Calculated properties

Q: What does revPBE give for Pb2GeSn in Pmm2, orthorhombic?
A: The DOS within ~0.2 eV of EF is 0.237 states/eV per atom.